Calculated properties

According to PBEsol ΔSCF on r2SCAN+rVV10 geometries, a surface Zn atom (bonded to 4 O; 1.2 Å below the adsorbate-free surface's top heavy atom) beside intact adsorbed pyridine on hydroxylated wurtzite ZnO(0001) (5.6 bridging OH/nm²) (surface coverage 0.92 nm⁻²) (remark: the slab has an unscreened polarization field; the slab's own field lowers the top's lines by roughly 0.2 eV against the substrate's; a bond of the surface opens) has a core-level Zn 2p3/2 binding-energy shift (relative to the substrate's own line) of 0.31 eV.